Simulation summary

Crystal	Space group	System	Theory	Remark	Result
SnZr2Te3Se3	P3m1	-	HSE06+D3(BJ)	-	calculated energy gap 0.00 eV
AgCuSe6	#12	-	HSE06	doubtful: it includes the strain energy of another functional's geometry	formation energy 0.03 eV atom⁻¹
TaMoN2	Pmma	-	PET-OMAD-S (machine-learned potential)	-	average volume per atom 10.1 A^3/atom
Cr2O5Sr2	#47	spins alternating (001) planes	optB86b-vdW	doubtful: it includes the strain energy of another functional's geometry	ΔE vs. ferromagnetic start -77.18 meV per Cr atom
CoIr2Zn	#12	spins 120° spiral	PBEsol	-	magnetization M 0.00 μB per atom
Ag2Cu3Ru4	#44	at 4 GPa	PBEsol	-	average volume per atom 13.2 A^3/atom
MnSe3V	#11	+2.25% biaxial strain in the (001) plane	HSE06	-	near-Fermi-level density of states (DOS, window half-width ≈ 0.2 eV) 0.121 states/eV per atom; maximum local spin moment 4.067 Bohr magnetons
Mg3Pt3Al2	Immm	-	r²SCAN	-	near-Fermi-level density of states (DOS, window half-width ≈ 0.2 eV) 0.269 states/eV per atom
BrCl2Cs3	#187	+1.6% uniaxial strain along [0001], other dimensions held	GW (G0W0@PBE)	-	calculated energy gap 6.83 eV
C5H10F6N2O4Se2	#14	-	vdW-DF-cx	doubtful: it includes the strain energy of another functional's geometry	formation energy -0.56 eV atom⁻¹
MoO6W2	#162	-	r²SCAN	-	formation energy -1.96 eV atom⁻¹
In3La2Te6Y	#12	-	r²SCAN	-	average volume per atom 36.3 A^3/atom